| Crystal | Space group | Case | Theory | Volume [Å3/atom] |
|---|---|---|---|---|
| Cu₂GaAlO₄ | No. 10 | at 7.5 GPa | DFT (PBE) | 10.4 |